β-Si3N4(0001) with 6.0 NH2 and 6.0 NH per nm², etch step (*N)2(*NH)SiCl + H2O(g) → (*N)2(*NH)Si(OH) + HCl(g) (H2O replacing Cl), 1.50 nm² cell; rev-vdW-DF2//r2SCAN+rVV10 (remark: not checked against measurements; a better way to the gas may need less); desorption energy of the gas-phase product 0.24 eV
Si(100)-(2×1), with one H on each dimer atom, reaction Si-H* + SiH2(NMe2)2 → Si-SiH2(NMe2)* + HNMe2 (ligand exchange on a hydrogen-ended surface), 1.18 nm² cell; RPBE//r2SCAN+rVV10 (remark: not checked against measurements; includes a rearrangement after desorption; the by-product is still bonded); gaseous product desorption energy -0.89 eV